According to rev-vdW-DF2, subsurface interstitial B under the Si-terminated NiSi2(111) surface (2.0 B atoms/nm², most stable site up to 2.58 Å deep) (remark: a host atom moved far off its site; metastable, as a structure with a displaced host atom lies lower) has a lowest of the three vibrational frequencies of B (host atoms fixed) of 416 cm-1, a middle of three vibrational eigenfrequencies with only the B atom free to move of 458 cm-1 and a B local vibrational mode (LVM) frequency, highest of three, host frozen of 683 cm-1.